Computed values

Task: estimate the rVV10 result for the neutral Se self-interstitial (Se$_{i}$) in AlSbSe$_4$ (C2/m) (periodic cell with 36 atoms).
Answer: largest displacement of a host atom 0.231 Å

Q: What does rVV10 give for a neutral H interstitial defect (H$_{i}$) in TaPtTe$_5$ (Cmcm) (periodic cell with 42 atoms)?
A: The near-Fermi-level density of states (DOS, window half-width ≈ 0.4 eV) is 0.306 states/eV per atom.